Task: estimate the RPBE on rescaled rev-vdW-DF2 geometries result for one hydrogen atom incorporated on the molybdenum sublattice of tetragonal MoSi$_2$ at 5.0 Å below the silicon-terminated (112) face (H sits at the side of the vacancy, whose formation is included) (remark: the same calculation in rev-vdW-DF2 missed its lab check on pure metals).
Answer: substitution energy (H taken from gaseous ½ H2, Mo returned to solid Mo) 3.95 eV

Q: What does BEEF-vdW on rescaled rev-vdW-DF2 geometries give for N in place of one Ni atom 0.1 Å below the Ni/Si-terminated NiSi(010) surface (axes b < a < c, N relaxes off the site) (remark: the same calculation in rev-vdW-DF2 missed its lab check on pure metals)?
A: The N_Ni defect formation energy with chemical potentials from gas-phase NH$_3$ minus 3/2 H$_2$ for N and the ferromagnetic elemental solid for Ni is 1.06 eV and the energy of segregation from the corresponding site 5.0 Å deep to this site (negative if favorable) is -1.94 eV.

Task: estimate the RPBE on rescaled rev-vdW-DF2 geometries result for W in place of one Ir atom 2.2 Å below the stepped Ir(211) surface (remark: the same calculation in rev-vdW-DF2 missed its lab check on pure metals).
Answer: formation energy of substitutional W on the Ir site (referenced to the elemental solids) -1.39 eV and energy of segregation from the corresponding site 4.6 Å deep to this site (negative if favorable) -0.34 eV

Q: What does r²SCAN+rVV10 on rescaled rev-vdW-DF2 geometries give for Mo(100) with one Mo atom 1.4 Å below the surface replaced by S (S displaced from the lattice site after relaxation) (remark: the same calculation in rev-vdW-DF2 missed its lab check on pure metals; metastable, as a structure with a displaced host atom lies over 1 eV lower)?
A: The incorporation energy of S in place of Mo (vs. gaseous H$_2$S less H$_2$ for S, crystalline Mo for the removed atom) is 0.70 eV and the energy of segregation from the corresponding site 4.6 Å deep to this site (negative if favorable) is -1.21 eV.

Q: What does r²SCAN+rVV10 on rescaled rev-vdW-DF2 geometries give for substitutional Ga at the Co site 0.2 Å below the Al/Co-terminated CoAl(110) surface (remark: the same calculation in rev-vdW-DF2 missed its lab check on pure metals; the slab may have a lower magnetic state)?
A: The Ga_Co defect formation energy with chemical potentials from gas-phase GaH$_3$ minus 3/2 H$_2$ for Ga and the ferromagnetic elemental solid for Co is -1.89 eV and the energy of segregation from the corresponding site 4.1 Å deep to this site (negative if favorable) is -2.42 eV.

Q: What does BEEF-vdW on rescaled rev-vdW-DF2 geometries give for Cu(111) with one Cu atom 2.1 Å below the surface replaced by As (remark: the same calculation in rev-vdW-DF2 missed its lab check on pure metals)?
A: The As-on-Cu defect formation energy E$_f$ (chemical potentials: gas-phase AsH$_3$ − 3/2 H$_2$ for As, elemental solid for Cu) is -0.42 eV and the energy of segregation from the corresponding site 4.1 Å deep to this site (negative if favorable) is 0.01 eV.

Q: What does r²SCAN+rVV10 on rescaled rev-vdW-DF2 geometries give for I in place of one Si atom in the top plane of the Si-terminated C49-TiSi2(021) surface (axes a < c < b, I relaxes off the site) (remark: the same calculation in rev-vdW-DF2 missed its lab check on pure metals; the real surface would probably be partly covered by its own adatoms)?
A: The I_Si defect formation energy with chemical potentials fixed by gas-phase HI minus ½ H$_2$ for I and the elemental solid for Si is -1.85 eV and the energy of segregation from the corresponding site 5.4 Å deep to this site (negative if favorable) is -5.53 eV.

Q: What does rev-vdW-DF2 give for W_Si in δ-Ni$_2$Si(100) (Ni termination, depth 3.1 Å) (crystal axes b, a, c in order of increasing length) (remark: this method missed its lab check on pure metals; the clean slab may be magnetic)?
A: The formation energy of substitutional W on the Si site (referenced to the elemental solids) is 2.73 eV.

Task: estimate the BEEF-vdW on rescaled rev-vdW-DF2 geometries result for Rh(110) with one Rh atom 1.2 Å below the surface replaced by Ru (remark: the same calculation in rev-vdW-DF2 missed its lab check on pure metals).
Answer: formation energy of substitutional Ru on the Rh site (referenced to the elemental solids) 0.05 eV and energy of segregation from the corresponding site 5.2 Å deep to this site (negative if favorable) 0.01 eV

Task: estimate the rev-vdW-DF2 result for a single F_Co defect in the first atomic layer of CoSi$_2$(110) (Co/Si termination) (F displaced from the lattice site after relaxation) (remark: this method missed its lab check on pure metals).
Answer: E$_{sub}$ (F from HF(g) − ½ H$_2$(g), Co to FM bulk Co) -0.08 eV and energy of segregation from the corresponding site 3.8 Å deep to this site (negative if favorable) -2.48 eV

Task: estimate the rev-vdW-DF2 result for substitutional O at the Ni site 0.7 Å below the Si-terminated NiSi$_2$(111) surface (O displaced from the lattice site after relaxation) (remark: this method missed its lab check on pure metals).
Answer: E$_{sub}$ (O vs. H$_2$O(g) − H$_2$(g), Ni vs. FM solid Ni) 1.26 eV and energy of segregation from the corresponding site 3.8 Å deep to this site (negative if favorable) -0.85 eV

Q: What does rev-vdW-DF2 give for substitutional N on one Si site 1.9 Å below the Si-terminated PtSi(011) surface (N relaxes to an off-site position, axes chosen so that b < a < c) (remark: this method missed its lab check on pure metals; metastable, as a structure with a displaced host atom lies lower)?
A: The N-on-Si defect formation energy E$_f$ (chemical potentials: gas-phase NH$_3$ − 3/2 H$_2$ for N, elemental solid for Si) is 3.41 eV.

Task: estimate the r²SCAN+rVV10 on rescaled rev-vdW-DF2 geometries result for Ru(10$\bar{1}$1) with one Ru atom 2.3 Å below the surface replaced by C (C displaced from the lattice site after relaxation) (remark: the same calculation in rev-vdW-DF2 missed its lab check on pure metals; metastable, as a structure with a displaced host atom lies lower).
Answer: substitution energy of C for Ru (C referenced to gas-phase CH$_4$ minus 2 H$_2$, Ru to solid Ru) 4.49 eV and energy of segregation from the corresponding site 4.4 Å deep to this site (negative if favorable) -0.30 eV

Q: What does rev-vdW-DF2 give for Al_Rh in RhSi(011) (structure type MnP, Si termination, depth 0.8 Å) (crystal axes b, a, c in order of increasing length) (remark: this method missed its lab check on pure metals)?
A: The formation energy of substitutional Al on the Rh site (referenced to the elemental solids) is 1.04 eV and the energy of segregation from the corresponding site 3.3 Å deep to this site (negative if favorable) is -0.37 eV.

Q: What does RPBE on rescaled rev-vdW-DF2 geometries give for As in place of one Ru atom in the top plane of the Al/Ru-terminated RuAl(110) surface (remark: the same calculation in rev-vdW-DF2 missed its lab check on pure metals)?
A: The As-on-Ru defect formation energy E$_f$ (chemical potentials: gas-phase AsH$_3$ − 3/2 H$_2$ for As, elemental solid for Ru) is -1.06 eV and the energy of segregation from the corresponding site 4.2 Å deep to this site (negative if favorable) is -2.01 eV.

Task: estimate the RPBE on rescaled rev-vdW-DF2 geometries result for substitutional C at the Ni site 0.2 Å below the Al/Ni-terminated NiAl(110) surface (C displaced from the lattice site after relaxation) (remark: the same calculation in rev-vdW-DF2 missed its lab check on pure metals).
Answer: reaction energy for replacing one Ni with C, consuming CH$_4$(g) and forming 2 H$_2$(g) and ferromagnetic Ni(s) 4.01 eV and energy of segregation from the corresponding site 4.2 Å deep to this site (negative if favorable) -0.91 eV

Q: What does rev-vdW-DF2 give for C in place of one Nb atom 3.3 Å below the Si-terminated NbSi2(10-12) surface (C relaxes off the site) (remark: this method missed its lab check on pure metals; a host atom moved far off its site)?
A: The substitution energy of C for Nb (C referenced to gas-phase CH$_4$ minus 2 H$_2$, Nb to solid Nb) is 5.54 eV and the energy of segregation from the corresponding site 4.1 Å deep to this site (negative if favorable) is -1.26 eV.

Task: estimate the RPBE on rescaled rev-vdW-DF2 geometries result for Mg in place of one W atom 1.5 Å below the W(100) surface (remark: the same calculation in rev-vdW-DF2 missed its lab check on pure metals).
Answer: formation energy of substitutional Mg on the W site (referenced to the elemental solids) 1.48 eV and energy of segregation from the corresponding site 4.6 Å deep to this site (negative if favorable) -0.18 eV

Q: What does rev-vdW-DF2 give for silver incorporated at one Al lattice site 4.7 Å beneath the Al-terminated (001) surface of CuAl$_2$ (θ) (remark: this method missed its lab check on pure metals)?
A: The formation energy of substitutional Ag on the Al site (referenced to the elemental solids) is 0.39 eV.

Q: What does BEEF-vdW on rescaled rev-vdW-DF2 geometries give for Al in place of one Rh atom 2.3 Å below the Al/Rh-terminated RhAl(110) surface (remark: the same calculation in rev-vdW-DF2 missed its lab check on pure metals)?
A: The formation energy of substitutional Al on the Rh site (referenced to the elemental solids) is 1.95 eV.